Calculated properties

| Formula | System | Method | Remark | Result |
|---|---|---|---|---|
| amorphous SiO2 with 4.1 OH per nm² | band of the rock of CH3 bonded to N (mixed with the antisymmetric deformation of CH3 bonded to N; the highest in wavenumber of 3 such; one mode per cell) at the reacting site before the step O-H* + (O)2Hf(C5H5)(NMe2)* → (O)3Hf(C5H5)* + HNMe2 (earlier: HfCp(NMe2)3 binds at O-H and loses NMe2 as HNMe2, then the grafted group loses NMe2 as HNMe2 to another O-H), 1.5 nm² cell | r2SCAN+rVV10 | such values missed their lab check in r2SCAN+rVV10; one small patch, and a learned potential made the glass | harmonic wavenumber 1278 cm-1 |
| silicon | substitutional Ga atom complexed with Cr at an interstitial site, net spin 4 μB at charge +1 and 5 μB at charge 0 | DD-r2SCAN | - | mass-weighted displacement ΔQ between the charge states (+1/0) 1.13 amu^½ Å; largest displacement of an atom between the charge states (+1/0) 0.07 Å |